Computed values

low-density amorphous InGaZnO4 (5.53 g/cm³), O atom (of a hydroxyl; neighbours Zn at 1.97 Å (which has 4 O), Ga at 2.21 Å (5 O), In at 2.25 Å (6 O); H at 0.968 Å; 0.97 Å from the defect) at interstitial H (charge +1; as a hydroxyl; nearest metals Zn at 2.5 Å, Ga at 2.7 Å, In at 2.8 Å, Zn at 2.9 Å and Zn at 3.0 Å) by r²SCAN with half a core hole (remark: such values missed their lab check; a learned potential made the glass) -> defect-induced shift of the same atom's O K-edge onset 2.65 eV, centre-of-gravity shift of the O K-edge absorption spectrum with respect to the same atom in the defect-free cell 1.19 eV
gallium zinc oxide (amorphous, 2 Ga per 1 Zn), O atom (neighbours Ga at 1.84 Å (which has 4 O), Ga at 1.89 Å (3 O), Zn at 2.05 Å (4 O); 2.44 Å from the defect) at an O vacancy (charge 0; the missing O was bonded to 2 Ga and 1 Zn; nearest metals Ga at 1.4 Å, Ga at 1.7 Å, Zn at 2.1 Å, Ga at 3.5 Å and Ga at 3.8 Å) by r²SCAN with a full core hole (remark: such values missed their lab check; a learned potential made the glass) -> defect-induced shift of the same atom's O K-edge onset 0.14 eV, centre-of-gravity shift of the O K-edge absorption spectrum with respect to the same atom in the defect-free cell 0.24 eV
amorphous In-Ga oxide (In:Ga = 2:1), O atom (neighbours Ga at 1.84 Å (which has 4 O), In at 2.19 Å (5 O), In at 2.44 Å (5 O), In at 2.44 Å (6 O); 2.33 Å from the defect) at an O vacancy (charge 0; the missing O was bonded to 2 In and 2 Ga; nearest metals Ga at 1.6 Å, In at 2.1 Å, Ga at 2.2 Å, In at 2.4 Å and Ga at 3.4 Å) by r²SCAN with a full core hole (remark: such values missed their lab check; a learned potential made the glass; the structure isn't a minimum in HSE06) -> defect-induced shift of the same atom's O K-edge onset -0.29 eV, centre-of-gravity shift of the O K-edge absorption spectrum with respect to the same atom in the defect-free cell -0.18 eV
amorphous mixed oxide of indium, gallium and zinc in the atomic proportions 2:1:1, O atom (neighbours In at 2.01 Å (which has 5 O), In at 2.12 Å (4 O), In at 2.15 Å (6 O); 3.02 Å from the defect) at an O vacancy (charge 0; the missing O was bonded to 3 In and 1 Ga; nearest metals In at 1.8 Å, Ga at 1.9 Å, In at 2.6 Å, In at 3.4 Å and In at 3.6 Å) by r²SCAN with half a core hole (remark: such values missed their lab check; a learned potential made the glass) -> defect-induced shift of the same atom's O K-edge onset -0.73 eV, centre-of-gravity shift of the O K-edge absorption spectrum with respect to the same atom in the defect-free cell 0.00 eV
gallium zinc oxide (amorphous, 1 Ga per 1 Zn), O atom (of a hydroxyl; neighbours Ga at 1.86 Å (which has 4 O), Zn at 1.95 Å (4 O); H at 0.973 Å; 0.97 Å from the defect) at interstitial H (charge +1; as a hydroxyl; nearest metals Ga at 2.4 Å, Zn at 2.6 Å, Zn at 2.9 Å, Ga at 3.2 Å and Zn at 3.2 Å) by r²SCAN with half a core hole (remark: such values missed their lab check; a learned potential made the glass; includes a lasting rearrangement of the glass) -> defect-induced shift of the same atom's O K-edge onset 2.35 eV, centre-of-gravity shift of the O K-edge absorption spectrum with respect to the same atom in the defect-free cell 1.35 eV
amorphous In-Ga-Zn oxide (In:Ga:Zn = 4:1:1), O atom (of a hydroxyl; neighbours In at 2.16 Å (which has 6 O), In at 2.23 Å (5 O), In at 2.51 Å (6 O); H at 0.988 Å; 0.99 Å from the defect) at interstitial H (charge +1; as a hydroxyl; nearest metals Ga at 2.6 Å, In at 2.6 Å, In at 2.8 Å, In at 3.0 Å and In at 3.3 Å) by LAK with a full core hole on r²SCAN geometries (remark: such values missed their lab check; a learned potential made the glass; the structure isn't a minimum in HSE06; includes a lasting rearrangement of the glass) -> defect-induced shift of the same atom's O K-edge onset 1.15 eV, centre-of-gravity shift of the O K-edge absorption spectrum with respect to the same atom in the defect-free cell 0.89 eV
indium zinc oxide (amorphous, 1 In per 5 Zn), O atom (neighbours Zn at 1.89 Å (which has 4 O), Zn at 1.92 Å (4 O), Zn at 1.96 Å (4 O), Zn at 2.04 Å (5 O); 3.36 Å from the defect) at an O vacancy (charge +2; the missing O was bonded to 4 Zn; nearest metals Zn at 1.7 Å, Zn at 2.1 Å, Zn at 2.9 Å, Zn at 2.9 Å and Zn at 3.0 Å) by r²SCAN with a full core hole (remark: such values missed their lab check; a learned potential made the glass) -> defect-induced shift of the same atom's O K-edge onset -0.28 eV, centre-of-gravity shift of the O K-edge absorption spectrum with respect to the same atom in the defect-free cell 0.35 eV
amorphous In-Ga-Zn oxide (In:Ga:Zn = 4:2:3), O atom (neighbours In at 2.08 Å (which has 5 O), Zn at 2.17 Å (4 O), In at 2.17 Å (5 O), In at 2.23 Å (6 O); 2.51 Å from the defect) at an O vacancy (charge 0; the missing O was bonded to 1 In, 1 Ga and 2 Zn; nearest metals Ga at 1.5 Å, Zn at 1.7 Å, Zn at 2.1 Å, In at 2.4 Å and Zn at 3.4 Å) by LAK with a full core hole on r²SCAN geometries (remark: such values missed their lab check; a learned potential made the glass) -> defect-induced shift of the same atom's O K-edge onset -0.34 eV, centre-of-gravity shift of the O K-edge absorption spectrum with respect to the same atom in the defect-free cell -0.12 eV